Computed values

[DFT (PBEsol)] Hf4CuGaC2 (space group P-6m2): C33 = 228.8 GPa, C44 = 10.45 GPa, polycrystalline Poisson's ratio ν (Hill average) = 0.373
[DFT (PBEsol)] In3GaAlSb5 (space group R3m): C33 = 88.98 GPa, C44 = 20.83 GPa, polycrystalline Poisson's ratio ν (Hill average) = 0.285, empirically estimated Vickers hardness = 3.498 GPa, polycrystalline longitudinal elastic wave velocity vl = 3.777 km/s, transverse elastic wave velocity in the polycrystal = 2.071 km/s
[HSE06 hybrid DFT] CuAg3 (space group P-6m2): C33 = 148.5 GPa, C44 = 24.39 GPa, polycrystalline Poisson's ratio ν (Hill average) = 0.357, polycrystalline longitudinal elastic wave velocity vl = 3.699 km/s, transverse elastic wave velocity in the polycrystal = 1.746 km/s, Debye temperature from elastic constants = 230.0 K
[DFT (PBEsol)] La2Pd2GeAs (space group P-6m2): C33 = 105.4 GPa, C44 = 37.06 GPa, direction-averaged Drude plasma frequency = 3.001 eV, unscreened plasma energy in the basal plane = 3.393 eV, Drude plasma frequency for light polarized along c = 1.998 eV, product of resistivity and electron mean free path, averaged over directions = 21.13 10⁻¹⁶ Ω m²
[HSE06 hybrid DFT] SrPd2GaP (space group I4mm): C33 = 128.5 GPa, C44 = 43.41 GPa, polycrystalline Poisson's ratio ν (Hill average) = 0.346, polycrystalline longitudinal elastic wave velocity vl = 4.289 km/s, transverse elastic wave velocity in the polycrystal = 2.079 km/s, Debye temperature from elastic constants = 261.0 K
[r2SCAN meta-GGA] Ta2Ge (space group I4/mcm): C33 = 281.1 GPa, C44 = 120.5 GPa, polycrystalline Poisson's ratio ν (Hill average) = 0.306, polycrystalline longitudinal elastic wave velocity vl = 4.887 km/s, transverse elastic wave velocity in the polycrystal = 2.586 km/s, Debye temperature from elastic constants = 336.2 K
[DFT (PBEsol)] LaScP2 (space group P4/mmm): C33 = 194.4 GPa, C44 = 37.66 GPa, direction-averaged Drude plasma frequency = 1.712 eV, unscreened plasma energy in the basal plane = 1.547 eV, Drude plasma frequency for light polarized along c = 2.003 eV, product of resistivity and electron mean free path, averaged over directions = 78.09 10⁻¹⁶ Ω m²
[DFT (PBEsol)] HfTi2Al4 (space group I4/mmm): C33 = 200.2 GPa, C44 = 78.17 GPa, polycrystalline Poisson's ratio ν (Hill average) = 0.238, polycrystalline longitudinal elastic wave velocity vl = 6.354 km/s, transverse elastic wave velocity in the polycrystal = 3.724 km/s, Debye temperature from elastic constants = 480.8 K
[DFT (PBEsol)] Lu2Rh3Ge (space group R-3m): C33 = 302.4 GPa, C44 = 41.34 GPa, direction-averaged Drude plasma frequency = 4.391 eV, unscreened plasma energy in the basal plane = 3.299 eV, Drude plasma frequency for light polarized along c = 6.008 eV, product of resistivity and electron mean free path, averaged over directions = 12.43 10⁻¹⁶ Ω m²
[HSE06 hybrid DFT] HfTiZn (space group P4/nmm) (remark: doubtful: it relaxed to a cell whose proportions differ from the given one's by over 8%): C33 = 144.6 GPa, C44 = 58.91 GPa, polycrystalline Poisson's ratio ν (Hill average) = 0.302
[DFT (PBEsol)] Hf3TaCN3 (space group P4/mmm): C33 = 641.1 GPa, C44 = 135.3 GPa, polycrystalline Poisson's ratio ν (Hill average) = 0.240, polycrystalline longitudinal elastic wave velocity vl = 6.186 km/s, transverse elastic wave velocity in the polycrystal = 3.619 km/s, Debye temperature from elastic constants = 532.4 K
[rVV10] TiSnSe4 (space group P-3m1): C33 = 37.64 GPa, C44 = 8.16 GPa, polycrystalline Poisson's ratio ν (Hill average) = 0.285
[HSE06 hybrid DFT] NbRuNiAl (space group I-4m2): C33 = 318.7 GPa, C44 = 107.5 GPa, polycrystalline Poisson's ratio ν (Hill average) = 0.326, polycrystalline longitudinal elastic wave velocity vl = 6.355 km/s, transverse elastic wave velocity in the polycrystal = 3.231 km/s, Debye temperature from elastic constants = 448.8 K
[HSE06 hybrid DFT] ordered Mg0.5Zn0.5RuGa (space group P-3m1): C33 = 251.4 GPa, C44 = 28.87 GPa, polycrystalline Poisson's ratio ν (Hill average) = 0.363, polycrystalline longitudinal elastic wave velocity vl = 4.981 km/s, transverse elastic wave velocity in the polycrystal = 2.311 km/s, Debye temperature from elastic constants = 319.3 K
[HSE06 hybrid DFT] BaAg4Sb2 (space group R-3m): C33 = 80.77 GPa, C44 = 10.31 GPa, polycrystalline Poisson's ratio ν (Hill average) = 0.350, polycrystalline longitudinal elastic wave velocity vl = 3.123 km/s, transverse elastic wave velocity in the polycrystal = 1.501 km/s, Debye temperature from elastic constants = 171.8 K
[HSE06 hybrid DFT] CaSWO6 (space group P3): C33 = 64.77 GPa, C44 = 24.52 GPa, polycrystalline Poisson's ratio ν (Hill average) = 0.301, polycrystalline longitudinal elastic wave velocity vl = 4.283 km/s, transverse elastic wave velocity in the polycrystal = 2.285 km/s, Debye temperature from elastic constants = 317.2 K
[N12] AuInAg2 (space group P4/mmm): C33 = 98.29 GPa, C44 = 38.23 GPa, polycrystalline Poisson's ratio ν (Hill average) = 0.413, polycrystalline longitudinal elastic wave velocity vl = 3.112 km/s, transverse elastic wave velocity in the polycrystal = 1.198 km/s, Debye temperature from elastic constants = 152.9 K
[DFT (PBEsol)] LaPtGe2Al (space group I4mm): C33 = 164.5 GPa, C44 = 52.12 GPa, polycrystalline Poisson's ratio ν (Hill average) = 0.323, polycrystalline longitudinal elastic wave velocity vl = 4.397 km/s, transverse elastic wave velocity in the polycrystal = 2.251 km/s, Debye temperature from elastic constants = 277.7 K
[DFT (PBEsol)] NiCu8 (space group I4/mmm): C33 = 218.8 GPa, C44 = 104.7 GPa, polycrystalline Poisson's ratio ν (Hill average) = 0.333, polycrystalline longitudinal elastic wave velocity vl = 5.308 km/s, transverse elastic wave velocity in the polycrystal = 2.655 km/s, Debye temperature from elastic constants = 396.5 K
[DFT (PBEsol)] Pb2ZnSe2Te (space group P-3m1): C33 = 84.01 GPa, C44 = 24.76 GPa, polycrystalline Poisson's ratio ν (Hill average) = 0.420, polycrystalline longitudinal elastic wave velocity vl = 2.918 km/s, transverse elastic wave velocity in the polycrystal = 1.082 km/s, Debye temperature from elastic constants = 123.0 K
[DFT (PBEsol)] Cs2Na2OIBr (space group I4mm): C33 = 18.83 GPa, C44 = 1.73 GPa, polycrystalline Poisson's ratio ν (Hill average) = 0.301
[PBEsol+U+D3(BJ)-ATM] LuScCu2O2Se2 (space group P4mm): C33 = 142.7 GPa, C44 = 29.29 GPa, polycrystalline Poisson's ratio ν (Hill average) = 0.315, polycrystalline longitudinal elastic wave velocity vl = 4.635 km/s, transverse elastic wave velocity in the polycrystal = 2.411 km/s, Debye temperature from elastic constants = 329.5 K
[DFT (PBEsol)] TiNiCuSi2 (space group I-4m2): C33 = 298.3 GPa, C44 = 78.19 GPa, polycrystalline Poisson's ratio ν (Hill average) = 0.322, polycrystalline longitudinal elastic wave velocity vl = 6.694 km/s, transverse elastic wave velocity in the polycrystal = 3.430 km/s, Debye temperature from elastic constants = 487.8 K
[DFT (PBEsol)] Al2LaPtGa (space group I4mm): C33 = 167.7 GPa, C44 = 49.54 GPa, direction-averaged Drude plasma frequency = 4.195 eV, unscreened plasma energy in the basal plane = 4.542 eV, Drude plasma frequency for light polarized along c = 3.394 eV, product of resistivity and electron mean free path, averaged over directions = 15.31 10⁻¹⁶ Ω m²